Calculated properties

According to PBEsol, LiRuAl2 (space group No. 225) has a ΔEf of -0.47 eV per atom.
At the HSE06 level, BaLa2O4 (space group No. 63) shows a theoretical bandgap energy of 4.00 eV.
At the r²SCAN level, K3IrO5 (space group No. 1) (spin-restricted) shows a D_calc of 4.11 g cm⁻³, a cohesive energy Ec of 3.91 eV per atom and a total DOS at the Fermi energy of 1.333 per eV per atom.
According to r²SCAN, TlTi2OTe2 (space group No. 123) has a D_calc of 6.71 g cm⁻³, a cohesive energy Ec of 4.54 eV per atom and a total DOS at the Fermi energy of 0.185 per eV per atom.
According to r²SCAN+rVV10, Cd2GeTe4 (space group No. 111) has a shear modulus of elasticity of 12 GPa and an elastic modulus of 32 GPa.
At the r²SCAN level, Cu3SnS4 (space group No. 121) shows a net spin moment of 0.00 μB/atom.
According to r²SCAN+rVV10, Na3VSe4 (space group P-421c) has a volume per atom of 24.2 Å3/atom.
According to r²SCAN, Rb2MgB2O5 (space group C2) has a ΔEf of -2.51 eV per atom.